At the r2SCAN+rVV10 level, As1 Cd3 Cl1 I2 in No. 6 shows a net magnetization of 0.00 μB per atom.
At the DFT-r2SCAN level, wurtz-stannite Ag2CdSiS4 shows a high-frequency dielectric constant ε∞ (r2SCAN) of 5.81.
At the PBEsol, with independent particles level, Al1 Ge3 Y2 in No. 62 (gap: HSE06, wavelength: 365, period: 100, width: 30, height: 150) shows a refractive index n of the film at 365 nm of 2.86 and a film extinction coefficient at 365 nm of 3.18.
At the DFT-PBEsol level, cubic antiperovskite Ti3TlN shows a modulus of elasticity in shear of 53 GPa and a modulus of elasticity in tension of 143 GPa.
According to r2SCAN+rVV10, the (010) surface plane of Cr1 V5 in No. 65 has a WF of 4.74 eV.
At the r2SCAN+rVV10 level, the (10-11) surface plane of Ag4 Se8 Sn3 in No. 166 shows a γ_surf of 0.44 J m-2.
At the DFT-r2SCAN level, O3 Sr2 Zn1 in No. 15 shows a formation energy from the elements of -2.53 eV per atom.
According to r2SCAN+DMFT at 600 K with a fixed double counting, paramagnetic, with an assumed rate for phonons, Nd2Mn3FeSi4 in P-4m2 has a ρ (paramagnetic, DMFT, T = 600 K) of 234 μΩ-cm and a Seebeck coefficient S of the paramagnetic phase at T = 600 K from DMFT of 0.0 uV/K.
At the DFT-r2SCAN level, the (110) surface of PtGe2 in Fm-3m shows a WF of 4.65 eV.
At the Boltzmann equation in r2SCAN+rVV10, with Hg's mass set to 112.4 level, HgZnTeSe in R3m (temperature: 300, mass of: Hg, mass: 112.4) shows a relative coherence contribution to the lattice thermal conductivity at 300 K (BTE, r2SCAN, one element's mass changed) of 5.61 %, a four-phonon contribution to the total scattering rate of heat-carrying phonons at 300 K with one element's mass modified (BTE, r2SCAN) of 37.9 %, a phonon mean free path at 50% cumulative lattice thermal conductivity at 300 K (BTE, r2SCAN, one element's mass changed) of 11.8 nm, an a-axis lattice thermal conductivity κ_lat at 300 K with mass substitution on one element (r2SCAN, phonon BTE) of 1.86 W/m-K, a b-axis lattice thermal conductivity at 300 K (BTE, r2SCAN) with the atomic mass of one element changed of 1.86 W/m-K and a κL along c at 300 K (r2SCAN BTE, mass of one atomic species changed) of 1.34 W/m-K.
According to HSE06, of the electrons alone, at long wavelengths, Mg4 Mo2 O9 in No. 15 has a birefringence of 0.084 and a refractive index n of 2.009.
At the r2SCAN+rVV10 level, Cu2 Se1 Sn1 Te3 Zn1 in No. 8 shows a Λ at κ_cum/κL = 0.5 (r2SCAN phonon BTE, 300 K) of 139.2 nm and a four-phonon contribution to the total scattering rate of heat-carrying phonons at 300 K (dispersion-corrected r2SCAN) of 15 %.
At the DFT-r2SCAN level, the (310) surface plane of B2 Ta3 in No. 127 shows a WF of 4.26 eV.
According to r2SCAN+D4, As1 Sb3 Te6 in No. 160 has a formation energy from the elements of -0.09 eV per atom.
According to strained cells' stresses (r2SCAN+rVV10), Pb2 Te3 in No. 15 has a longitudinal modulus used as AMSET input of 49 GPa.
At the DFT-r2SCAN level, Ag2 Te3 Zr1 in No. 12 shows a net magnetization of 0.00 μB per atom.